With PBEsol against the same mixture, we obtain for rhombohedral Ir15 Mo4 U1 (space group R-3m) (compare: mixture) an energy above the competing phase assemblage at the GGA-PBEsol level of 38 meV per atom. Calculations on 2H-lanthanum(II) bromide (space group P63/mmc) (compare: mixture) with PBEsol against the same mixture yield an energy above the competing phase assemblage at the GGA-PBEsol level of 39 meV per atom. Calculations on hexagonal C6 Na1 (space group P63/mmc) (compare: mixture) with PBEsol against the same mixture yield an energy above the competing phase assemblage at the GGA-PBEsol level of 14 meV per atom. Calculations on orthorhombic Cd2 S4 Sn1 (space group Imma) (compare: mixture) with PBEsol against the same mixture yield an energy above the competing phase assemblage at the GGA-PBEsol level of 36 meV per atom.